Computed values

ditantalum nitride (Ta2N) (space group P-31m), migration of the iridium interstitial; DFT (r2SCAN); Bader atomic charge of iridium in the transition-state configuration -1.45 e; μ(Ir) at the transition state 0 μB; transition-state relaxation volume 18.9 Å³; shortest Ir-Ta interatomic distance at the saddle point 2.26 Å; shortest Ir-N interatomic distance at the saddle point 2.77 Å
iridium interstitial in amorphous GeO2, charge +3, mean over cells' lowest sites; DFT (r2SCAN) (remark: a learned potential made the glass); Bader charge of Ir 1.43 e; total magnetisation 1 μB
iridium interstitial in amorphous La2O3, charge +1, mean over cells; DFT (r2SCAN) (remark: a learned potential made the glass); atoms-in-molecules charge of Ir in the pre-migration state 0.36 e; total magnetic moment in the initial state of migration 0.7 μB; closest-atom distance from Ir at the starting site for migration 1.98 Å; distortion energy of the amorphous matrix in the initial state of migration -0.04 eV
extra Ir atom in H-free amorphous silicon oxycarbide with 9% C, charge +3, mean over cells' lowest sites; DFT (r2SCAN) (remark: the glass is a bond-switching model); Bader charge of Ir -0.16 e; total magnetisation 0.0 μB
iridium interstitial in amorphous Ga2O3, charge +1, mean over cells' lowest sites; DFT (r2SCAN) (remark: a learned potential made the glass); Bader charge of Ir 0.56 e; total magnetisation 0.0 μB
RhAl (space group Pm-3m), Ir migration by the vacancy mechanism, on Rh's site, paired with a vacancy of Rh; DFT (r2SCAN); QTAIM charge of Ir in the ground-state configuration -3.29 e; Ir magnetic moment in the lowest-energy configuration 0 μB; ground-state relaxation volume -3.7 Å³; minimum Ir-Al distance in the ground state 2.56 Å; minimum Ir-Rh distance in the ground state 2.97 Å